{"compound": "hexagonal AgCo", "space_group": "P6̄m2", "system": "(112̄0) surface, film thickness 8.1 Å", "method": "DFT-PBE", "mean distance to the nearest neighbour [Å]": 2.479, "distance between the film's outermost nuclei [Å]": 7.263, "shortest distance between two atoms [Å]": 2.237}
{"compound": "orthorhombic AlAsINa", "space_group": "Fmmm", "system": "(110) surface, film thickness 8.8 Å", "method": "DFT-PBE", "mean distance to the nearest neighbour [Å]": 2.665, "distance between the film's outermost nuclei [Å]": 7.974, "shortest distance between two atoms [Å]": 2.364}
{"compound": "cubic Mo₂TaW", "space_group": "Fm3̄m", "system": "(110) surface, film thickness 4.5 Å", "method": "DFT-PBEsol", "mean distance to the nearest neighbour [Å]": 2.584, "distance between the film's outermost nuclei [Å]": 2.283, "shortest distance between two atoms [Å]": 2.558}
{"compound": "GeP3", "space_group": "R-3m", "system": "(10-11) surface, 5.1 Å film", "method": "DFT-PBEsol", "mean distance to the nearest neighbour [Å]": 2.268, "distance between the film's outermost nuclei [Å]": 2.826, "shortest distance between two atoms [Å]": 2.206}
{"compound": "trigonal CSi₃", "space_group": "P3m1", "system": "(112̄0) surface, film thickness 8.4 Å", "method": "DFT-r2SCAN", "mean distance to the nearest neighbour [Å]": 1.983, "distance between the film's outermost nuclei [Å]": 8.014, "shortest distance between two atoms [Å]": 1.807}
{"compound": "Ga₃In₃SSe₂Te₃", "system": "atomically thin sheet", "method": "DFT-PBEsol", "mean distance to the nearest neighbour [Å]": 2.578, "height between the outermost atoms [Å]": 5.260, "lattice constant a [Å]": 6.892, "mean distance from Se to its 3 nearest neighbours [Å]": 2.557, "mean distance from S to its 3 nearest neighbours [Å]": 2.425}
{"compound": "alpha-cristobalite-like CO2", "space_group": "P41212", "system": "(100) surface, 4.0 Å film", "method": "DFT-r2SCAN", "mean distance to the nearest neighbour [Å]": 1.243, "distance between the film's outermost nuclei [Å]": 4.763, "shortest distance between two atoms [Å]": 1.185}
{"compound": "C49 TiSi2", "space_group": "Cmcm", "system": "(001) surface, 3.6 Å film", "method": "DFT-PBEsol", "mean distance to the nearest neighbour [Å]": 2.442, "distance between the film's outermost nuclei [Å]": 1.975, "shortest distance between two atoms [Å]": 2.362}
{"compound": "Rb3PtO2", "space_group": "P42/mnm", "system": "(100) surface, 6.5 Å film", "method": "DFT-PBE", "mean distance to the nearest neighbour [Å]": 2.299, "distance between the film's outermost nuclei [Å]": 4.888, "shortest distance between two atoms [Å]": 1.902}
{"compound": "trigonal MgO₆Zn₅", "space_group": "P31m", "system": "(101̄0) surface, film thickness 9.7 Å", "method": "DFT-PBEsol", "mean distance to the nearest neighbour [Å]": 1.923, "distance between the film's outermost nuclei [Å]": 8.161, "shortest distance between two atoms [Å]": 1.857}
{"compound": "monoclinic ordered Hf₀.₅Zr₀.₅O₂", "space_group": "P2₁", "system": "(100) surface, film thickness 10.2 Å", "method": "DFT-PBE", "mean distance to the nearest neighbour [Å]": 2.042, "distance between the film's outermost nuclei [Å]": 9.376, "shortest distance between two atoms [Å]": 1.951}
{"compound": "monoclinic BiSbSe₂Te", "space_group": "C2/m", "system": "atomically thin sheet, thickness of 2 layers", "method": "PBE+D3(BJ)", "mean distance to the nearest neighbour [Å]": 2.879, "height between the outermost atoms [Å]": 16.91, "mean spacing of the layers [Å]": 9.648}
{"compound": "trigonal ordered GaTe₀.₅Se₀.₅", "space_group": "P3̄m1", "system": "atomically thin sheet, thickness of 3 layers", "method": "PBE+D3(BJ)", "mean distance to the nearest neighbour [Å]": 2.517, "height between the outermost atoms [Å]": 21.08, "mean spacing of the layers [Å]": 8.024}
{"compound": "trigonal hafnium ditelluride (HfTe₂)", "space_group": "P3̄m1", "system": "atomically thin sheet, thickness of 2 layers", "method": "PBE+D3(BJ)", "mean distance to the nearest neighbour [Å]": 2.874, "height between the outermost atoms [Å]": 10.21, "mean spacing of the layers [Å]": 6.617}
{"compound": "CdCl2-type nickel(II) chloride", "system": "atomically thin sheet, 1-layer-thick film", "method": "PBE+D3(BJ)", "mean distance to the nearest neighbour [Å]": 2.389, "height between the outermost atoms [Å]": 2.631, "lattice constant a [Å]": 3.454}
{"compound": "tetragonal Nb₂PtRu", "space_group": "P4/mmm", "system": "(110) surface, film thickness 6.0 Å", "method": "DFT-r2SCAN", "mean distance to the nearest neighbour [Å]": 2.670, "distance between the film's outermost nuclei [Å]": 4.024, "shortest distance between two atoms [Å]": 2.614}
{"compound": "tetragonal S₂Sc₂Se", "space_group": "I4̄m2", "system": "(100) surface, film thickness 5.7 Å", "method": "DFT (LDA)", "mean distance to the nearest neighbour [Å]": 2.411, "distance between the film's outermost nuclei [Å]": 6.481, "shortest distance between two atoms [Å]": 2.225}
{"compound": "delta′-dititanium nitride", "system": "(100) surface, film thickness 10.3 Å", "method": "DFT-PBEsol", "mean distance to the nearest neighbour [Å]": 2.022, "distance between the film's outermost nuclei [Å]": 8.422, "shortest distance between two atoms [Å]": 1.993}
{"compound": "Lu", "space_group": "P63/mmc", "system": "(0001) surface, 21.9 Å film", "method": "DFT-PBE", "mean distance to the nearest neighbour [Å]": 3.388, "distance between the film's outermost nuclei [Å]": 19.12, "shortest distance between two atoms [Å]": 3.374}
{"compound": "monoclinic ZrO2", "space_group": "P21/c", "system": "(010) surface, 7.8 Å film", "method": "DFT-PBEsol", "mean distance to the nearest neighbour [Å]": 2.010, "distance between the film's outermost nuclei [Å]": 6.793, "shortest distance between two atoms [Å]": 1.911}
{"compound": "MoSeTe", "space_group": "Pnma", "system": "sheet, 2 layers", "method": "PBE+D3(BJ)", "mean distance to the nearest neighbour [Å]": 2.627, "height between the outermost atoms [Å]": 10.71, "mean spacing of the layers [Å]": 6.543}
{"compound": "TiMoN", "space_group": "Imma", "system": "(110) surface, 4.5 Å film", "method": "DFT-PBEsol", "mean distance to the nearest neighbour [Å]": 1.952, "distance between the film's outermost nuclei [Å]": 2.989, "shortest distance between two atoms [Å]": 1.880}
{"compound": "monoclinic Ge₂N₄Si", "space_group": "P2₁/m", "system": "(010) surface, film thickness 7.6 Å", "method": "DFT-r2SCAN", "mean distance to the nearest neighbour [Å]": 1.735, "distance between the film's outermost nuclei [Å]": 6.636, "shortest distance between two atoms [Å]": 1.612}
{"compound": "cubic gallium(III) nitride", "system": "(110) surface, film thickness 9.5 Å", "method": "DFT (LDA)", "mean distance to the nearest neighbour [Å]": 1.887, "distance between the film's outermost nuclei [Å]": 7.926, "shortest distance between two atoms [Å]": 1.826}
{"compound": "tantalum monocarbide (TaC)", "system": "(001) slab, approximately 9 Å thick, with Hf on the outermost Ta sites", "method": "DFT-PBEsol", "mean distance to the nearest neighbour [Å]": 2.203, "height between the outermost atoms [Å]": 6.768, "distance from a replaced site to the nearest atom of the rest of the film [Å]": 2.187}
{"compound": "tetragonal CrNbP₂W₂", "space_group": "P4mm", "system": "(110) surface, film thickness 4.5 Å", "method": "DFT-PBE", "remark": "doubtful", "mean distance to the nearest neighbour [Å]": 2.395, "distance between the film's outermost nuclei [Å]": 3.180, "shortest distance between two atoms [Å]": 2.343}
{"compound": "ordered InTe₀.₇₅S₀.₂₅", "system": "atomically thin sheet", "method": "DFT-PBE", "mean distance to the nearest neighbour [Å]": 2.746, "height between the outermost atoms [Å]": 5.706, "lattice constant a [Å]": 4.257, "lattice constant b [Å]": 7.344, "mean distance from Te to its 3 nearest neighbours [Å]": 2.858, "mean distance from S to its 3 nearest neighbours [Å]": 2.607}
{"compound": "TiCrSb2", "space_group": "P-3m1", "system": "(10-10) surface, 14.0 Å film", "method": "DFT-PBEsol", "mean distance to the nearest neighbour [Å]": 2.704, "distance between the film's outermost nuclei [Å]": 12.87, "shortest distance between two atoms [Å]": 2.678}
{"compound": "monoclinic ordered Mg₀.₂₅Zn₀.₇₅O", "space_group": "Cm", "system": "(010) surface, film thickness 4.9 Å", "method": "DFT-PBEsol", "mean distance to the nearest neighbour [Å]": 1.894, "distance between the film's outermost nuclei [Å]": 3.271, "shortest distance between two atoms [Å]": 1.853}
{"compound": "orthorhombic ordered Mg₀.₅Zn₀.₅O", "space_group": "Pmc2₁", "system": "(010) surface, film thickness 11.4 Å", "method": "DFT-PBE", "mean distance to the nearest neighbour [Å]": 1.940, "distance between the film's outermost nuclei [Å]": 9.354, "shortest distance between two atoms [Å]": 1.856}
{"compound": "FeMnP₂Te₆", "system": "atomically thin sheet", "method": "DFT-PBE", "mean distance to the nearest neighbour [Å]": 2.510, "height between the outermost atoms [Å]": 3.128, "lattice constant a [Å]": 6.789, "mean distance from Fe to its 6 nearest neighbours [Å]": 2.566, "mean distance from Mn to its 6 nearest neighbours [Å]": 2.697}
{"compound": "W2Mo", "space_group": "Cmmm", "system": "(010) surface, 9.5 Å film", "method": "DFT-PBE", "mean distance to the nearest neighbour [Å]": 2.670, "distance between the film's outermost nuclei [Å]": 7.677, "shortest distance between two atoms [Å]": 2.641}